DFT results

Task: estimate the r²SCAN result for an O atom (bonded to 1 Ga and 3 Zn; 3.85 Å from the defect) at an O vacancy holding one H (charge -1; as H on metal; the missing O was bonded to 1 Ga and 3 Zn; nearest metals Ga at 1.5 Å, Zn at 1.7 Å, Zn at 1.8 Å, Zn at 2.0 Å and Ga at 3.3 Å) in amorphous GaZnO_x (Ga/Zn = 1/1) (remark: not checked against measurements; a learned potential made the glass; metals trap two of the electrons, and in HSE06 such forms are almost never as stable as charge +1; without the cell's charged background, about 0.2 eV higher per unit of positive charge; with the core hole its sign may differ).
Answer: initial-state O 1s binding-energy shift (relative to its element's mean in the defect-free film) 0.35 eV and initial-state O 1s binding-energy shift (relative to the same atom without the defect) 0.08 eV

Task: estimate the transition-state theory on RPBE//r²SCAN+rVV10 result for the etch step Cl2(g) → Cl (on a further Si) + Cl (on a further Si), with the surface's Si-Si parted (the first reaction of Cl2 near the Si-Si back bond of (*Si)SiF3; once the site has reacted with 2 F2) on Si(100)-(2×1), with one F on each dimer atom (1.18 nm² cell) (remark: r2SCAN+rVV10 missed its lab check on barriers; a lower path may exist; another bond may react more easily).
Answer: log10 of the rate of crossing the barrier in s⁻¹ (from the gas at 1 Torr, per free site, 25 °C) -12.8, log10 of the rate of crossing the barrier in s⁻¹ (from the gas at 1 Torr, per free site, 250 °C) -6.2 and log10 of the rate of crossing the barrier in s⁻¹ (from the gas at 1 Torr, per free site, 600 °C) -2.6

Task: estimate the GGA-PBEsol result for Pca2₁ ZrO2 with 6.25% Si on the cation sites ((111) film, 0% biaxial strain, one Zr30Si2O64 SQS, lowest-barrier unconstrained switching path found, 32 f.u.) (remark: not checked against measurements; the path passes a structure below both polar states).
Answer: switching barrier 7.5 meV per formula unit

Task: estimate the HSE result for the nitrogen–nitrogen complex (N_O–N_O) in baddeleyite-type hafnium oxide (charge +1, spin 1/2, on the O site with 3 Hf at a mean 2.08 Å and the O site with 3 Hf at a mean 2.08 Å, about C1 symmetry, nucleus: N with 1 N at 1.36 Å and 3 Hf at 2.19 to 2.20 Å, part of the defect, 1.36 Å from the atom with the most spin).
Answer: isotropic ¹⁴N hyperfine coupling a 3.69 MHz, axial ¹⁴N hyperfine coupling b (A∥ = a + 2b) 12.7 MHz, net spin on the atom (in its Voronoi cell) 0.240 electrons, net s spin on the atom (in its PAW sphere) 0.004 electrons and net p spin on the atom (in its PAW sphere) 0.150 electrons

Q: What does r²SCAN give for one added water molecule (whole or as two hydroxyls) in amorphous In-Ga oxide (In:Ga = 3:1) (at a site beside a void where it rests at charge 0 as two hydroxyls, with O bonded to In at 2.15 Å, In at 2.24 Å, In at 2.39 Å, and O bonded to In at 2.24 Å, In at 2.27 Å) (remark: a learned potential made the glass; not checked against measurements, and a related check on crystals missed; one site in one model)?
A: The energy as two hydroxyls less that as the whole molecule is -0.41 eV.

Task: estimate the r²SCAN with HSE06 band edges result for a lanthanum-for-gallium substitution in ZnInGaO4 (indium gallium zinc oxide) [R3m].
Answer: highest stable charge 1 e and lowest stable charge 0.00 e

Q: What does optB88-vdW//r²SCAN+rVV10 give for the reaction MoO2Cl2 → MoO2Cl* + Cl* at a full inhibitor layer of hexanethiol (bound by HexSH → C6H13S* + ½ H2; 5.6 per nm²) on clean (100) surface of TiN (1.78 nm² periodic slab model) (remark: not checked against measurements; from a constrained structure, not a true saddle; the inhibitors move aside, over an unknown barrier; the top may be a constrained point on the way into the layer)?
A: The transition-state energy (relative to the separated reactants) is 1.68 eV and the shift of the transition-state energy by the inhibitor (inhibited less uninhibited surface, each at its best site) is 5.17 eV.

Task: estimate the CCSD(T)//ωB97X-D3(BJ) result for the unimolecular gas-phase decomposition of B(SiH3)2 to B(SiH3) + SiH3 (remark: not checked against measurements; a structure keeps a stray imaginary mode).
Answer: bond dissociation energy at 0 K 3.16 eV

Task: estimate the ωB97M-V without VV10//ωB97X-D3(BJ) result for gaseous ZnCl(OiPr) (name: chloro(isopropoxo)zinc) (remark: not checked against measurements).
Answer: mean static electronic polarizability 11.8 Å³

Q: What does LAK on r²SCAN geometries give for an H atom (of a hydroxyl; nearest O at 0.997 and 1.74 Å; its O has Zn at 1.96 Å (which has 4 O), In at 2.20 Å (6 O), In at 2.63 Å (6 O)) at interstitial H (charge +1; as a hydroxyl; nearest metals Zn at 2.4 Å, In at 2.5 Å, In at 2.8 Å, In at 3.0 Å and In at 3.1 Å) in amorphous In-Ga-Zn oxide (In:Ga:Zn = 5:1:3) (remark: such values missed their lab check, which had only other elements; a learned potential made the glass)?
A: The quadrupole coupling C_Q of ²H is 0.199 MHz and the field-gradient asymmetry η is 0.11.

Q: What does r²SCAN give for a tungsten-for-carbon substitution in 4H-silicon carbide (polytype 4H, h site of the C sublattice, uncharged, relaxed geometry with W off-center like a vacancy-adjacent interstitial)?
A: The distance from W to Si (the 4th nearest Si among the neighbors of W and of its starting site) is 2.64 Å and the stretching force constant between W and Si (the 4th nearest Si among the neighbors of W and of its starting site) is 1.6 eV/Å².

Q: What does r²SCAN with spin–orbit coupling + Boltzmann transport with a constant mean free path give for niobium gallium carbide MAX phase (structure optimized with r2SCAN) (remark: the same calculation in r2SCAN missed its lab check; a component's sign depends on the scattering that is assumed; so anisotropic that a polycrystal's value can lie far from the mean)?
A: The ordinary weak-field Hall coefficient at 295 K (negative if electron-like) (field along a) is -0.959 ×10⁻¹⁰ m³/C, the ordinary weak-field Hall coefficient at 295 K (negative if electron-like) (field along c) is 1.25 ×10⁻¹⁰ m³/C and the ordinary weak-field Hall coefficient at 295 K (negative if electron-like) (averaged over directions) is -0.221 ×10⁻¹⁰ m³/C.

Task: estimate the r²SCAN+rVV10 with spin–orbit coupling result for germanium adatom on a free-standing trigonal-prismatic (2H) MoS2 monolayer (remark: such values missed their lab check).
Answer: transition level above valence band (0/-1) 2.27 eV, transition level below conduction band (0/-1) -0.54 eV and transition level relative to the vacuum level (0/-1) -3.85 eV

Q: What does LDA + Kubo-Greenwood on PBEsol geometries give for amorphous Co65Al35 (a-Co65Al35) (melt-quenched, begun with parallel moments, atoms at rest) (remark: the same calculation in PBEsol missed its lab check on glasses; one sample is partly crystalline; a learned potential made the glass)?
A: The residual resistivity of one spin channel alone (spin parallel to the starting moments) is 200 μΩ cm and the residual resistivity of one spin channel alone (spin antiparallel to the starting moments) is 300 μΩ cm.

Q: What does r²SCAN give for a zinc-for-boron substitution in BN (boron nitride) [F-43m] (energetically preferred configuration in each charge state) (remark: not checked against measurements)?
A: The relaxation volume (charge +1, Fermi level at the valence band top) is 9.5 Å³, the relaxation volume (charge +1, Fermi level at the conduction band bottom) is 10.1 Å³, the slope of the formation energy with tensile biaxial strain in the (001) plane (charge +1, Fermi level at the valence band top) is -366 meV/%, the slope of the formation energy with tensile strain under uniaxial stress along [110] (charge +1, Fermi level at the valence band top, minimum over orientations) is -196 meV/% and the slope of the formation energy with tensile strain under uniaxial stress along [110] (charge +1, Fermi level at the valence band top, maximum over orientations) is -172 meV/%.

Q: What does HSE06 (partly with r²SCAN force constants) + T-matrix and Boltzmann transport give for an interstitial molybdenum atom in 2H-aluminum nitride (neutral, defect concentration 1 × 10²⁰ cm⁻³) (remark: the same calculation in r2SCAN missed its lab check; from a small supercell, whose images affect the defect strongly)?
A: The mean phonon-defect scattering rate from the force-constant change alone (2 THz) is 0.23 ns⁻¹, the mean phonon-defect scattering rate from the force-constant change alone (3 THz) is 1.2 ns⁻¹, the mean phonon-defect scattering rate from the force-constant change alone (4 THz) is 4.1 ns⁻¹, the mean phonon-defect scattering rate from the force-constant change alone (6 THz) is 58 ns⁻¹, the mean phonon-defect scattering rate from the force-constant change alone (8 THz) is 150 ns⁻¹ and the mean phonon-defect scattering rate from the force-constant change alone (12 THz) is 220 ns⁻¹.

Q: What does r²SCAN+rVV10 give for the band of the skeletal bend at C bonded to Mo and O (mixed with the skeletal bend at Mo bonded to five C and O; antisymmetric Mo-C stretch of C bonded to Mo and O; the 4th highest in wavenumber of 4 such; 5 modes per cell) at the reacting site after the step Mo(CO)6 → Mo(CO)5* + CO on α-cristobalite SiO2(101) surface with 4.9 single silanol groups per nm² (slab model with a cell area of 1.6 nm²) (remark: such values missed their lab check in r2SCAN+rVV10; the product may have lower forms; less sure, as it couples to atoms that were held)?
A: The harmonic wavenumber (intensity-weighted mean) is 369 cm-1 and the harmonic wavenumber with D in place of H is 371 cm-1.

Task: estimate the ωB97M-V//ωB97X-D3(BJ) result for the gas-phase dissociation SiH3(NsBu2) → SiH3 + NsBu2 (remark: not checked against measurements).
Answer: bond dissociation energy at 0 K 3.75 eV

Q: What does r²SCAN+rVV10 give for the band of the bend of NH bonded to two Si (the higher in wavenumber of 2 such; 2 modes per cell) at the reacting site before the step N-H* + MoCl5 → N-MoCl4* + HCl on NH2/NH-terminated β-Si3N4(0001) (6.0 NH2 nm⁻², 6.0 NH nm⁻²) (slab model with a cell area of 1.5 nm²) (remark: such values missed their lab check in r2SCAN+rVV10)?
A: The harmonic wavenumber (intensity-weighted mean) is 1216 cm-1 and the harmonic wavenumber with D in place of H is 1031 cm-1.

Q: What does ωB97X-D3(BJ) give for the gas-phase silylation RhCl(PF3)2 + SiH2Cl2 → Rh(SiHCl2)(PF3)2 + HCl?
A: The reaction entropy at 298 K and 1 bar is -29.1 J/(mol K) and the zero-point contribution to the reaction enthalpy is -6.4 kJ/mol.

Task: estimate the optB88-vdW//rev-vdW-DF2 result for the reaction Cu(P(CH3)3)(acac)* → Cu(acac)* + P(CH3)3* on Al-terminated θ-CuAl2(001) (acac: acetylacetonate) (remark: the same calculation in rev-vdW-DF2 missed its lab check; the barrier may be far too high, as the path may not begin at the reactant's lowest pose).
Answer: energy of the transition state relative to the gas-phase reactant -3.38 eV

Task: estimate the rev-vdW-DF2 result for CH3C(CH2)(CH3)NH2 on Ru(0001).
Answer: shortest bond from adsorbate C to surface Ru 2.17 Å, shortest bond from adsorbate H to surface Ru 1.92 Å, shortest bond from adsorbate N to surface Ru 2.19 Å, C-H bond length within the adsorbate 1.17 Å, longest C-C bond length within the adsorbate 1.54 Å and C-N bond length within the adsorbate 1.50 Å

Q: What does DD-PBE0 on HSE06 geometries give for a vacancy of Ge next to a vacancy of Ge in diamond-cubic Ge [Fd-3m] (at the measured lattice, charge -3, spin 1/2, about C1 symmetry, nucleus: Ge with 3 Ge at 2.48 to 2.52 Å, 3.29 Å from the atom with the most spin) (remark: probably depends on the cell's size; sensitive to the k-mesh)?
A: The net spin on the atom (in its Voronoi cell) is 0.078 electrons.

Task: estimate the ωB97M-V//PBE0-D3(BJ) in PySCF result for the gas-phase reaction CH3CHCHN(CH3)CH3 → CH3CHCHNCH3 + CH3.
Answer: reaction enthalpy at 298 K 276.7 kJ/mol

Task: estimate the r²SCAN+rVV10 result for the reaction 2 Bi (top layer) → Bi2(g) + a dimer vacancy (desorption of a group V dimer) at the two atoms of one dimer (bare Bi and bare Bi) on clean Si(001)-2×1, strained by −3.0% in its plane, with its top layer of Bi (2.22 nm² simulation cell) (remark: for the first to leave a perfect terrace).
Answer: zero-point correction to the reaction energy (to the separated products) -0.05 eV

Task: estimate the LDA on r²SCAN+rVV10 geometries result for a substrate-free brookite-type TiO2 film ((111) orientation, 2 cation layers) (indices based on a 9.2 × 5.4 × 5.1 Å unit cell, bare surfaces) (remark: not checked against measurements; these methods wrongly put other TiO2 phases below rutile).
Answer: energy relative to the bulk rutile (P42/mnm) phase 616.3 meV per cation and energy of the crystal that it was cut from relative to the bulk rutile (P42/mnm) phase -31.7 meV per cation

Q: What does r²SCAN-D4//ωB97X-D3(BJ) give for the gas-phase ion-pair dissociation e⁻ + TaCl4(NSi2H6) → TaCl3(NSi2H6)⁺ + Cl⁻ + e⁻ (remark: not checked against measurements)?
A: The thermochemical threshold energy at 0 K is 6.73 eV.

Task: estimate the r²SCAN result for Cl at the Σ7 (321)[-111] symmetric tilt grain boundary in bcc Mo (area per solute atom of 0.93 nm²) (remark: only its sign was checked against measurements).
Answer: Rice-Wang change in the work of separation per solute atom (negative if embrittling) (solute left where the cleavage finds it) -3.94 eV and change in the work of separation per area (solute left where the cleavage finds it) -0.68 J/m²

Q: What does LAK give for N on O's site in a stack of amorphous HfO2 and amorphous SiO2 between TiN(001) electrodes with 1.7 more O per nm² (at interface 1 (electrode/amorphous HfO2), 2.0 Å from the electrode's outer plane, bonded to 2 Hf and 1 Ti, 8.6×10¹³ per cm²) (remark: one site in one model)?
A: The number of Bader electrons that the electrode gains from the defect is -0.35 and the Bader charge of the N atom is -1.63 e.

Task: estimate the rev-vdW-DF2 result for As_Co in CoSi2(111) (Si-terminated, site depth 3.8 Å).
Answer: height of As above the clean surface's top atoms -3.59 Å, displacement of As from the lattice site 0.19 Å, distance from As to the nearest Si 2.54 Å, Bader charge of As -1.00 e and largest displacement of a host atom 0.54 Å

Q: What does HISS give for a copper-for-indium substitution in bixbyite indium oxide (In site with 6 O ligands, mean bond length 2.18 Å, net spin moment 2 μB when the charge is 0 and 1 μB when it is -1, metastable geometry at charge -1) (remark: this method missed its lab check)?
A: The transition level above valence band (0/-1) is 1.80 eV and the transition level below conduction band (0/-1) is 1.74 eV.

Q: What does PW6B95-D3(BJ)//ωB97X-D3(BJ) give for the reactant complex of the gas-phase oxidative addition MoCl4 + NH3 → MoH(NH2)Cl4 (triplet) (remark: not checked against measurements)?
A: The enthalpy at 298 K relative to the separated reactants is -100.1 kJ/mol.